a 6-atom Nb cluster on bare ZrN(100), lowest form found, unreacted with the surface
functional: DFT (PBEsol)
remark: the same calculation in r2SCAN+rVV10 missed its lab check; the program warned about an electronic state
binding energy per atom against free atoms (positive if bound): 6.40 eV

6-atom Nb nucleus on a Cu(100) substrate, lowest form found, unreacted with the surface
functional: DFT (PBEsol)
remark: the same calculation in r2SCAN+rVV10 missed its lab check; the program warned about an electronic state
binding energy per atom against free atoms (positive if bound): 6.46 eV

Nb_2/θ-TaN(0001)-Ta (clean surface, Ta-terminated), lowest form found, unreacted with the surface
functional: DFT (PBEsol)
remark: the same calculation in r2SCAN+rVV10 missed its lab check; the program warned about an electronic state
binding energy per atom against free atoms (positive if bound): 7.18 eV

a 4-atom Mg cluster on monolayer 1T-HfS2, lowest form found, unreacted with the surface
functional: HSE06+D3(BJ)//r2SCAN+rVV10
remark: the same calculation in r2SCAN+rVV10 missed its lab check
binding energy per atom against free atoms (positive if bound): 1.33 eV
energy to split into adsorbed clusters of 2 and 2 atoms: 0.40 eV

2-atom Nb cluster on hydroxylated α-Al2O3(0001), with 15.3 bridging OH per nm², lowest form found, unreacted with the surface
functional: DFT (PBEsol)
remark: the same calculation in r2SCAN+rVV10 missed its lab check; may include a change of the surface itself; rests on an intact structure that is metastable against reacting with the surface; the program warned about an electronic state
binding energy per atom against free atoms (positive if bound): 3.58 eV

Sn_2 on Si(100)-(2×1) fully terminated by H at one H per dimer atom, lowest form found, unreacted with the surface
functional: HSE06+D3(BJ)//r2SCAN+rVV10
remark: the same calculation in r2SCAN+rVV10 missed its lab check; rests on an intact structure that is metastable against reacting with the surface; the flat form isn't level
binding energy per atom against free atoms (positive if bound): 2.03 eV

Pt_6 adsorbed on the (2×1) O/W(110) surface with 0.50 ML O in triply coordinated sites, lowest form found, unreacted with the surface
functional: DFT (PBEsol)
remark: the same calculation in r2SCAN+rVV10 missed its lab check; a larger cell may hold a lower, longer shape; rests on an intact structure that is metastable against reacting with the surface; the program warned about an electronic state
binding energy per atom against free atoms (positive if bound): 5.64 eV